DFT results

| Compound | Symmetry | System | Method | Remark | Result |
|---|---|---|---|---|---|
| ordered Cd0.5Zn0.5S | P3m1 | +1.5% isotropic strain within the (11-20) plane | PBEsol+D3 | - | mh* (harmonic average over directions) 0.412 m0 |
| Cu4In3AlO8 | P2/m | -0.5% uniaxial strain along [001] | DFT-r2SCAN | doubtful | mh* (harmonic average over directions) 3.250 m0 |
| Ga2AlIn3P6 | P31m | - | PBE+D4 | - | mh* (harmonic average over directions) 0.238 m0 |
| Rb2GeSe3 | C2/m | - | DFT (LDA) | - | mh* (harmonic average over directions) 1.599 m0 |
| InSc2N3 | P-3m1 | uniaxial strain ∥ [0001]: +2%, transverse dimensions constant | DFT-PBE | - | mh* (harmonic average over directions) 0.415 m0 |
| ordered Hg0.25Zn0.75S | P3m1 | +1.5% isotropic strain within the (0001) plane | PW91 | - | mh* (harmonic average over directions) 0.388 m0 |
| KLuTe2 | I4/mcm | - | DFT-PBEsol | - | mh* (harmonic average over directions) 0.801 m0 |
| Sn3S2Se4 | - | sheet, +1.6% in-plane biaxial strain | DFT-PBEsol | - | mh* (harmonic average over directions) 0.405 m0; E_strain 4.794 meV atom⁻¹; avg. in-plane σ2D (tension > 0) 1.253 N/m |